Simulation summary

At the TASK level, NiAu3In (I4mm) shows a calculated E_gap of 0.00 eV.

At the TASK level, BaCo2Cl6 (P-31m) shows a magnetization M of 0.67 μ_B/atom.